Calculated properties

formula, symmetry, system, method, remark, E_surf [J m⁻²]
Pb5Se4Te (001), Immm, t_film = 10.9 Å, PET-OMat-S (machine-learned potential), -, 0.38
ScAu3, Pmmn, "(001) surface, 14.9 Å film", PET-MAD-S 1.6 (machine-learned potential), -, 1.11
rubidium gold chloride Rb2AuCl, R-3m, "(10-10) face, t_film = 5.4 Å", HSE06, -, 0.17
MgTiO3, P-1, "(100) surface, 20.1 Å film", r2SCAN+rVV10, -, 1.00
MgInBi intermetallic, Pnma, "(010) face, t_film = 10.0 Å", WC, doubtful: it includes the strain energy of another functional's geometry, 0.54
PtPdIn intermetallic, C2/m, "(010) face, t_film = 8.2 Å", HSE06, doubtful: it includes the strain energy of another functional's geometry, 1.43
Mg6Ir2Ag intermetallic, P-3m1, "(11-20) face, t_film = 4.5 Å", r²SCAN, -, 0.91
Sr6GeN2, C2/m, "(010) surface, 10.5 Å film", HSE06, doubtful: it includes the strain energy of another functional's geometry, 0.41
NaCuF3 (sodium copper trifluoride), Pnma, "(100) face, t_film = 11.1 Å", LDA, doubtful: it includes the strain energy of another functional's geometry, 0.46
antiperovskite Sr3GeO (100), Pnma, t_film = 10.6 Å, PET-OMAD-S (machine-learned potential), -, 0.51
Ba3Ge4, Immm, "(010) surface, 10.0 Å film", r²SCAN, -, 0.79
V2Ni13 intermetallic, P-1, "(100) face, t_film = 8.5 Å", GGA-PBEsol, -, 2.86
AgAl5, P-3m1, "(10-10) surface, 5.0 Å film", mBEEF, doubtful: it includes the strain energy of another functional's geometry, 0.78
InAl3N2As2, P3m1, "(11-20) surface, 9.1 Å film", r²SCAN, doubtful: it includes the strain energy of another functional's geometry, 0.34
thorium ruthenium silicide ThRuSi3, I4mm, "(100) face, t_film = 6.3 Å", HSE06, doubtful: it includes the strain energy of another functional's geometry, 1.62
Pb2SnS3, Imm2, "(100) surface, 8.3 Å film", HSE06, -, 0.17
LiZrRhSn, F-43m, "(110) surface, 6.8 Å film", PET-OMAD-S (machine-learned potential), -, 1.55
CoCuSn4 intermetallic, R-3m, "(11-20) face, t_film = 4.4 Å", LDA, doubtful: it includes the strain energy of another functional's geometry, 0.92
titanium molybdenum nitride Ti2Mo2N3, I4/mmm, "(100) face, t_film = 4.2 Å", vdW-DF3-opt1, doubtful: it includes the strain energy of another functional's geometry, 1.98
Pt3Pd, P63/mmc, "(10-10) surface, 9.4 Å film", EAM (force field), doubtful: this method may have relaxed the cell to another structure than the given one, 2.01
ferropseudobrookite (iron dititanate), -, "(001) face, t_film = 10.0 Å", r2SCAN+rVV10, doubtful: it includes the strain energy of another functional's geometry, 1.40
W2Si3Ge (010), Amm2, t_film = 4.6 Å, optB88-vdW, doubtful: it includes the strain energy of another functional's geometry, 2.02
HgZn4SeTe4 (010), Cm, t_film = 6.4 Å, HSE06, -, 0.25
nickel boride NiB4, R-3m, "(11-20) face, t_film = 7.2 Å", r²SCAN, -, 2.32